* ullmannite-type BiIrSe, self-trapped electron: r²SCAN (remark: no self-trapped carrier was found) trapping energy 0.00 eV
* La2NiO4 [Cmce], (010) surface, ending in O over La: r2SCAN+U surface energy 1.12 J/m2
* B-V2O5 [C2/c], (100) surface, ending in O over V, from the bulk band edges: HSE06 ionization energy 9.72 eV
* beta-Ga2O3 [C2/m], Au on Ga's site, site 4i at 0.34 0 0.19: r2SCAN with HSE06 band edges transition level above valence band (-1/-2) 3.55 eV, transition level below conduction band (-1/-2) 0.63 eV
* LiCa2C3H [P4/mbm], (110) surface, ending in Ca over C, from the bulk band edges: r²SCAN ionization energy 3.21 eV
* (001) Ba3Sb4O surface [No. 14], top layer Ba, then Ba and Sb: r2SCAN+rVV10 outer atoms move out from slab middle (Ba) -0.15 Å
* (001) CdZnSi2As4 surface [No. 82], top layer a half-occupied layer of CdSi, then 2 As: r²SCAN mean surface energy 0.93 J/m², empty surface states below conduction bottom 0.54 eV, mean tensile surface stress averaged over directions 1.5 N/m
* CuPdSbS3 [No. 19], Sn substituting for Sb (SnSb): r2SCAN with HSE06 band edges (remark: further charges may be stable) unpaired electrons (charge 0) 1, unpaired electrons (charge -1) 0.00